First-principles data

InGaSeS (Pm) by HSE06 hybrid DFT → energy relative to the composition-weighted average of InGaS2 and InGaSe2 in their P21/m forms 6.02 meV atom⁻¹